Computed values

crystal; symmetry; case; functional; remark; formation energy from the elements [eV atom⁻¹]; experimental value
YLa₆Se₈; #225; -; PBEsol; -; -2.0; -
Sn7Ge5; Cm; -; r2SCAN; -; 0.2; -
BiPtMgLi; #216; -; MACE-MPA-0 (machine-learned potential); -; -0.5; -
Mn₂Pu; #194; -; PBEsol; doubtful: the run may have ended in a false, metastable or unconverged electronic or spin state; 0.1; -
Pd₂LaBaAs₂; #164; -; HSE06; doubtful: it includes the strain energy of another functional's geometry; -1.3; -
Y2Pt; Pnma; -; r2SCAN; -; -1.0; -
CuYO₃; #167; -; r2SCAN; -; -2.3; -
Mn3Co4Ge; Cmcm; -; PET-OMat-S (machine-learned potential); -; -0.2; -
ordered In₀.₅Al₃.₅NP₃; #25; -; PBEsol; -; -0.5; -
MoLa₂O₆; #121; -; RPA@r²SCAN; doubtful: it includes the strain energy of another functional's geometry; -3.0; -
Sn5Te7; P-3m1; -; r2SCAN; doubtful: it includes the strain energy of another functional's geometry; -0.2; -
Mn₄YBaP₄; #123; -; HSE06; doubtful; -0.8; -
PtRu₅CoTa₅; #44; -; PBEsol; -; -0.3; -
Sn₄AgRu₂; #166; -; PET-MAD-S 1.6 (machine-learned potential); -; 0.0; -
GaZnRh₂Ti₂; #12; -; r2SCAN; -; -0.7; -
AlMo₂Ti₃; #123; -; MACE-MPA-0 (machine-learned potential); -; -0.2; -
Ga6AsBi5; R3; -; MS0; doubtful: it includes the strain energy of another functional's geometry; 0.0; -
CoMnGe; #194; -; PBEsol; -; -0.2; -
Au₃CuNi₂Pt₆Ir₄; #1; -; LDA; doubtful: it includes the strain energy of another functional's geometry; 0.1; -
Cu₂Co₅Cr; #139; -; HSE06; doubtful: the cell isn't fully relaxed; 0.1; -
Pt₇Cr; #139; -; PBEsol; -; -0.1; -
ordered MgGeP₀.₅Sb₁.₅; #5; -; PBEsol; -; -0.1; -
Ga₄In₃PtSr₂; #115; -; PET-OMat-S (machine-learned potential); -; -0.4; -
Al₆Ru₂Mo; #69; -; PBEsol; -; -0.4; -
TaCa₂O₃; #12; -; r2SCAN; doubtful: a missing or small moment may come from starting with too little spin, or none; -2.4; -
ReWO₆; -; free-standing 2D crystal; PBEsol; -; -1.8; -
ScIrPdB2; I-4m2; -; MACE-MPA-0 (machine-learned potential); -; -0.6; -
CaGeSeO₆; #149; -; SevenNet-l3i5 (machine-learned potential); -; -1.6; -
Nb2VSiGe5; C2; -; r2SCAN; -; -0.3; -
Sn₃Ta₂S₆Se₄; #156; -; MACE-MPA-0 (machine-learned potential); doubtful: it includes the strain energy of another functional's geometry; -0.5; -
MgSnSeTe; #186; -; rev-vdW-DF2; -; -0.6; -
HfSi (hafnium monosilicide); #65; -; PBEsol; -; -0.5; HfSi (Pnma): formation enthalpy = -34 kcal/mol (298 K, listed as formation energy)